Calculated properties

With DD-r2SCANH, we obtain for Ba3HfTiMnO9 (No. 156) a calculated band-gap energy of 3.19 eV.

With GGA-PBEsol, we obtain for Li2CuTaSe2S2 (No. 42) a ΔEf of -0.83 eV atom⁻¹.